Calculations on NbZrN2 [#123] (sheared by +2.25% between the [110] and [001] axes) with optB88-vdW yield a near-Fermi-level density of states (DOS, window half-width ≈ 0.2 eV) of 0.463 states/eV per atom, an average band velocity magnitude at E_F of 8.044 10⁵ m/s, a strain energy per atom of 1.620 meV atom⁻¹ and a shearing stress of 2.192 GPa. With r2SCAN, we obtain for Ga3CuP2Te2 [#115] a lowest Γ-point phonon frequency excluding acoustic modes (imaginary reported as negative) of 50.85 cm⁻¹, a mean κ_lat (T = 300 K) of 12.29 W m⁻¹ K⁻¹, a basal-plane (⊥ c) lattice thermal conductivity at T = 300 K of 14.67 W m⁻¹ K⁻¹, a lattice thermal conductivity parallel to c (300 K) of 7.528 W m⁻¹ K⁻¹ and an isotopically pure lattice thermal conductivity κ_pure at 300 K, averaged over x, y and z of 12.73 W m⁻¹ K⁻¹. With HSE06, we obtain for CsRbS [#129] a calculated lowest direct band-gap energy E_dir of 2.830 eV. Calculations on Ni4PdPt [#216] with PBEsol yield a lowest Γ-point phonon frequency excluding acoustic modes (imaginary reported as negative) of 26.20 cm⁻¹. Calculations on Cd3BeS4 [#215] (+0.5% (001) biaxial strain) with PBEsol yield a lowest Γ-point phonon frequency excluding acoustic modes (imaginary reported as negative) of 54.54 cm⁻¹, an average high-frequency dielectric constant of 6.143, a zero-frequency electronic refractive index (directional average) of 2.478 and a birefringence (n_e − n_o) of -0.008. Calculations on BeB2C2 [Pnnm] with r2SCAN yield an E_f of -0.05 eV atom⁻¹. With r2SCAN, we obtain for CaSrNBr [#186] (remark: doubtful) a hole effective mass m_h* harmonically averaged over directions of 3.173 m_e. Calculations on ordered HgS0.75Te0.25 [#115] (at the lattice parameters of Cd4S3Te) with vdW-DF2 yield a calculated band-gap energy of 0.00 eV. With PBEsol, we obtain for MoCa2SeO8 [#82] a static relative permittivity of 10.9. Calculations on LaTaO4 [I41/a] with HSE06 yield a calculated band-gap energy of 6.37 eV. Calculations on NiPtIr2 [#119] (+1.5% (001) biaxial strain) with AM05 yield a near-Fermi-level density of states (DOS, window half-width ≈ 0.2 eV) of 1.193 states/eV per atom, an average band velocity magnitude at E_F of 3.332 10⁵ m/s, a strain energy per atom of 8.903 meV atom⁻¹ and an avg. in-plane stress (+ = tension) of 7.009 GPa. Calculations on NbVRh4Sn2 [Cmmm] with optPBE-vdW (remark: not the ground state) yield a near-Fermi-level density of states (DOS, window half-width ≈ 0.4 eV) of 0.725 states/eV per atom, a degree of spin polarisation around E_F of 35.32 %, a highest spin moment of any atom of 1.571 Bohr magnetons and an energy of mixing ΔE_mix (reference states: VRh2Sn and NbRh2Sn, both in space group I4/mmm) of -0.830 meV atom⁻¹.